Task: estimate the r²SCAN ΔSCF on r²SCAN+rVV10 geometries result for a surface Ru atom (bonded to 9 Ru, and to F of the adsorbate; level with the adsorbate-free surface's top heavy atom; one of 4 alike) beside intact adsorbed MoF6 on bare Ru(0001) (coverage 0.99 per nm²) (remark: its lab check passed, but had no case like this; at best metastable, as a reacted form is lower).
Answer: Ru 3d5/2 binding energy (referenced to the Fermi level, calibrated to one measured line) 279.77 eV, Ru 3d5/2 CLS relative to the substrate component -0.22 eV, initial-state contribution to the Ru 3d5/2 core-level shift relative to the substrate peak -0.14 eV and Ru 3d5/2 final-state shift vs. the substrate line -0.08 eV